{"formula": "C2Zr3", "sg": "P-3m1", "xc": "vdW-DF3-opt2", "remark": "without LO-TO splitting", "highest-frequency Γ mode without LO–TO splitting [1/cm]": 566}